r2SCAN+rVV10 run on indium bismuth arsenide (In16BiAs15) (I-43m) finished: cell volume per atom = 29 Å³ per atom
DFT-r2SCAN run on Ru3Si (P4/mmm) finished: compression modulus = 304 GPa
DFT-r2SCAN run on Zr-Co-Cu compound ZrCoCu (Cmcm), (021) slab, no spin finished: workfunction = 3.5 eV
DFT-r2SCAN run on HfZrN (Pmn21), (103) surface finished: surface energy per unit area = 2.4 J m-2
DFT-r2SCAN run on stannite Cu2MgSnS4, (110) slab (remark: on (110), next to Cu, Mg and S) finished: energy of dissociatively adsorbed H2 with adjacent fragments, using the r²SCAN functional = -0.04 eV
r2SCAN+rVV10 run on praseodymium silver arsenide (PrAgAs2) (P4/nmm) (remark: 4f moments left out) finished: magnetization M = 0.0 μB/atom
HSE06 with spin-orbit coupling where it matters, over all directions run on wolframite-type InTaO4 finished: electron band mass = 1.09 mₑ
DFT-r2SCAN run on V12FeGe3 (Pmmm) finished: heat of formation = -0.3 eV atom⁻¹
r2SCAN+rVV10 run on niobium silicide (Nb3Si2) (P4/mbm) finished: magnetization M = 0.0 μB/atom
DFT-r2SCAN run on Sr-Ir-Al compound SrIr2Al5 (Immm) finished: heat of formation = -0.7 eV atom⁻¹
r2SCAN+rVV10 run on dysprosium indium telluride (Dy2InTe) (R-3m) finished: cell volume per atom = 29 Å³ per atom
DFT-r2SCAN run on BaW2TeO9 (P21) finished: heat of formation = -2.3 eV atom⁻¹
DFT-HSE06 run on hafnium osmium germanide (Hf4Os7Ge6) (Im-3m) finished: calculated energy gap = 0.1 eV
HSE06+D3 run on ZnSnC8O8N12H20Cl4 (P1), no spin finished: cell volume per atom = 11 Å³ per atom
r2SCAN+U run on scandium titanium oxide (ScTi2O5) (Cc) finished: shear modulus = 86 GPa, Young modulus = 224 GPa
HSEsol run on MgCdGe2As4 (I-4) finished: calculated min. direct gap = 1.12 eV, ρ = 4.97 g cm⁻³, signed distance to the hull of all other phases (positive above) = 5 meV atom⁻¹
DFT-r2SCAN run on β-MoGe2 (I4/mmm) finished: heat of formation = -0.1 eV atom⁻¹
DFT-r2SCAN run on niobium hydride (NbH) (Cmme) finished: calculated energy gap = 0.0 eV
DFT-HSE06 run on Cs2LiLuCl6 (Fm-3m) finished: cell volume per atom = 29 Å³ per atom
DFT-r2SCAN run on MgZn2-type BaMg2 finished: average energy of a set of vacancies = 1.01 eV
DFT-HSE06 run on sodium lutetium telluride (NaLuTe2) (R-3m) finished: calculated min. direct gap = 3.23 eV, calculated band-gap energy (incl. SOC) = 1.55 eV
HSE06+D3 run on orthorhombic BiTaO4 finished: heat of formation = -2.3 eV atom⁻¹
DFT-r2SCAN run on B2 RhZn, interstitial sulfur finished: binding energy (BE) of one additional S atom = -1.91 eV, change in cell volume induced by one extra sulfur atom = 22.2 Å^3, change in total magnetization of the cell upon insertion of one S atom = 0.00 μB
the study of a defect (r2SCAN, against HSE06's band edges) run on cadmium beryllium selenide (CdBe2Se3) (Fdd2), interstitial hydrogen finished: formation energy of the defect with the Fermi level at mid-gap, under growth conditions that favour it = 2.00 eV
DFT-r2SCAN run on FeSb2O6 (P42/mnm) finished: elongation ratio of the Wulff shape = 1.1, flatness of the Wulff construction = 1, average surface energy of the equilibrium crystal shape = 0.881 J m-2, 5 nm particle formation energy = -1.473 eV atom⁻¹, sphericity Ψ of the equilibrium particle shape = 0.93
r2SCAN+U run on Mn3OF5 (C2/m) finished: maximum atomic magnetic moment μ_max = 4.25 μB, magnetisation μ_0M = 0.00 T, FM stabilisation energy against the most favourable competing order = -13 meV per magnetic atom
DFT-r2SCAN run on TiTa2B2 (P4/mbm), (201) surface finished: adsorption energy E_ads of H at the r2SCAN level = -1.216 eV
r2SCANh run on alpha-Sr2VO4 (I4/mmm) finished: maximum atomic magnetic moment μ_max = 0.76 μB, magnetisation μ_0M = 0.00 T, FM stabilisation energy against the most favourable competing order = -46 meV per magnetic atom
DD-RSH-CAM with spin-orbit coupling run on MgCd2Se2S (Cmc21) finished: calculated energy gap = 3.1 eV
DFT-HSE06 run on Li13P4N10Br3 (Fm-3m) finished: calculated energy gap = 4.8 eV
DFT-HSE06 run on thallium vanadium oxide (TlV4O8) (Cm) finished: maximum atomic magnetic moment μ_max = 1.49 μB, magnetisation μ_0M = 0.40 T, FM stabilisation energy against the most favourable competing order = 1 meV per magnetic atom
r2SCANh run on barium copper manganese oxide (Ba7Cu16MnO16) (I-42m) finished: calculated energy gap = 2.3 eV